DFT results

Task: estimate the DFT (PBEsol) result for Pd solute diffusion along the fcc-Au Σ7 (321)/[-111] symmetric tilt GB (remark: the same calculation in r2SCAN missed its lab check).
Answer: E_seg relative to the most stable bulk Au site (negative = bound) 0.03 eV